DFT results

Compound, Symmetry, Case, Theory, Remark, Result
InGaZnO4 (indium gallium zinc oxide), P2/m, "Li(i) migration, with its cations ordered, path: the lowest for long-range travel along one line, charge +1", DFT-PBEsol, not checked against measurements, migration barrier E_m 0.35 eV
the reaction Zn(C2H5)(acac)* → Zn(C2H5)* + acac* on Cu(111), -, acac: acetylacetonate, r2SCAN+rVV10//rev-vdW-DF2, this method puts whole depositions too far uphill, ΔE of reaction with adsorbates at infinite separation 0.26 eV
"thermal ALD of CuAl2 on Al-terminated θ-CuAl2(001) from Cu(dmap)2, then Al(CH3)3, then H2", -, "doses: 10 Pa for 2 s then 100 Pa for 10 s then 100 Pa for 10 s, with 5 s purges, dmap: 1-dimethylamino-2-propoxide", a mean-field microkinetic model on rev-vdW-DF2 (worse than guessing on published processes), "this model missed its lab check; the precursor already loosens a ligand as it lands; the model has no sink for the precursor's carbon, so any that stays limits growth; saturation is unsure, as dense layers rebuild the surface; self-limited growth, off the film's composition, with solid C favoured; not yet steady", net growth per cycle of aluminum at a deposition temperature of 100 °C 0.00 atoms/nm²; net growth per cycle of copper at a deposition temperature of 100 °C 0.48 atoms/nm²
diffusion of the Ti self-interstitial along the coincidence interface of C54 TiSi2(001) with Si-terminated 3C-SiC(111), -, "matched at 3:7 surface cells, rotated by 10.7°, SiC strained by 1.6% and 1%, with a the shortest axis and c the longest", RPBE, "the same calculation in r2SCAN missed its lab check; an idealized interface; may depend on the cell's width; the defect's lowest form includes an antisite, and might come apart; a path might leave an antisite behind; not relaxed in its magnetic state", "barrier height for diffusive migration along [110] 2.23 eV; E_a for in-plane migration perpendicular to [110] 2.23 eV; minimum migration barrier over directions, relative to the bulk value 1.28 eV; migration barrier in the easiest direction minus the bulk's, plus the segregation energy -0.85 eV"
stack of monoclinic HfO2(010) between TiN(001) electrodes with 3.7 more O per nm², -, interface #2, LAK, one small model of the interface; the same calculation in HSE06 failed its lab check on electron barriers, valence band offset between the electrode Fermi level and the oxide VBM 2.99 eV
wurtzite AlN with B on 16.7% of the cation sites, -, "(0001) film at -2% biaxial strain, one quasi-random Al40B8N48 cell", DFT (LDA), not checked against measurements; linear only in small strains, longitudinal wave velocity along the c axis at constant electric displacement 11.33 km s⁻¹
Ta(NH2)I3* → Ta(NH)I3* + H* on the N-terminated ε-TaN(10-11) surface, -, -, harmonic transition-state theory on rev-vdW-DF2, "this method missed its lab check on barriers; the barrier may be far too high, as the path may not begin at the reactant's lowest pose; no saddle was found on the path; a reactant or product has no intact minimum; further bonds break past the saddle", decadic logarithm of the forward rate coefficient in s⁻¹ at 200 °C 7.0; decadic logarithm of the forward rate coefficient in s⁻¹ at 300 °C 8.2; decadic logarithm of the forward rate coefficient in s⁻¹ at 400 °C 9.0
clean RuAl(110) surface after uptake of 4.0 Br atoms/nm², -, 1.00 nm² supercell, r2SCAN+rVV10, from a provisional projection; r2SCAN+rVV10's magnetism here may be an artefact, "average Al-Ru back-bond ICOHP before surface modification (bonds that stay intact, surface Al that receives 1 added Br) -1.89 eV; mean ICOHP of remaining aluminum–ruthenium back bonds after the modification at surface Al attached to 1 added Br -1.76 eV"
diamond cubic Si, Fd-3m, "defect pair of substitutional C and substitutional Sb, charge 0, spin 1/2, about C3v symmetry, nucleus: Sb with 3 Si at 2.57 to 2.58 Å and 1 C at 2.58 Å, part of the defect, 2.58 Å from the atom with the most spin", DFT-HSE06, the isotropic part lacks core polarization, isotropic ¹²¹Sb hyperfine coupling constant 2937 MHz; axial hyperfine parameter b of ¹²¹Sb (A∥ = A_iso + 2b) 43.5 MHz
W(001)/Hf0.5Zr0.5O2 (orthorhombic)/W(001) + 6.0 O/nm², -, O atom (bonded to 1 Hf at 2.09 Å and 2 W at 2.09 to 2.14 Å; 1.4 Å outside the electrode's outer plane that the polarization points away from) in a stack, PBEsol ΔSCF on r2SCAN geometries, "atoms' shifts narrowly missed their lab check; one small model of the interface; the stack has a lower, rebuilt form; the oxide's binding energies are probably too high", "O 1s BE (vs. E_F, calibrated to one measured line) 530.51 eV"
unsupported 3-cation-layer HfO2 (001) slab cleaved from the tetragonal P42/nmc phase, -, "indexed with a = 3.6 Å, b = 3.6 Å, c = 5.2 Å, no adsorbates, symmetry imposed", r2SCAN+rVV10, the same calculation in HSE06 missed its lab check; keeps its phase only while its symmetry is held; the k-mesh can miss a band edge, ionisation energy I from bulk E_v (mean of top and bottom faces) 8.07 eV
gas-phase reaction ZnMe(OiPr) → Zn(OiPr) + Me, -, -, a collision-limit estimate on PBE0-D3(BJ), not checked against measurements, log10 of the upper limit to the high-pressure-limit rate constant (s⁻¹) at 200 °C -15.9; log10 of the upper limit to the high-pressure-limit rate constant (s⁻¹) at 300 °C -10.0; log10 of the upper limit to the high-pressure-limit rate constant (s⁻¹) at 400 °C -5.8
Ru(0001) surface with a 1/4 ML p(2×2) oxygen adlayer in hcp hollow sites, -, "surface Ru atom (bonded to 9 Ru, and to Cl of the adsorbate; 1.2 Å below the adsorbate-free surface's top heavy atom) beside intact adsorbed SiH3Cl, θ = 0.99 nm⁻²", r2SCAN ΔSCF on r2SCAN+rVV10 geometries, "its lab check passed, but had no case like this; at best metastable, as a reacted form is lower", "Ru 3d5/2 BE (vs. E_F, one-point calibration to experiment) 279.59 eV; Ru 3d5/2 core-level shift with respect to the substrate line -0.40 eV; initial-state contribution to the Ru 3d5/2 core-level shift relative to the substrate peak -0.37 eV; final-state term of ΔE_B(Ru 3d5/2) relative to the substrate peak -0.03 eV"
F_O in amorphous In-Ga-Zn-O (In:Ga:Zn = 2:1:3), -, "O site, original bond lengths 1.78 Å (Ga), 1.88 Å (Zn), 1.97 Å (Zn), Fermi energy at the CBM, relative to ½F2 and ½O2", DFT-HSE06, a learned potential made the glass; not checked against measurements; one site in one model, formation energy in charge state +1 -1.02 eV; formation energy in charge state -1 0.37 eV
amorphous Ga2O3, -, "O atom (bonded to 3 Ga at 1.82 to 1.91 Å), defect-free quenched configuration #4", r2SCAN with semicore states, such values missed their lab check; a learned potential made the glass, oxygen-17 quadrupolar coupling C_Q 6.74 MHz
low-cristobalite SiO2(101) with 4.9 single silanol groups per square nanometre, -, "reaction O-MoCl4* + BH3 → O-MoHCl3* + BH2Cl (ligand swap with a co-reactant; following O-H* + MoCl5 → O-MoCl4* + HCl; the grafted Mo is bonded to one O of the surface), 1.63 nm² supercell", r2SCAN+rVV10, -, "ZPE(TS) − ZPE(adsorbed state) -0.06 eV; ZPE contribution to the saddle-point energy relative to the separated reactants 0.08 eV; zero-point correction to E_ads before reaction 0.15 eV; ZPE correction to the reaction energy, separated reactants → separated products 0.03 eV"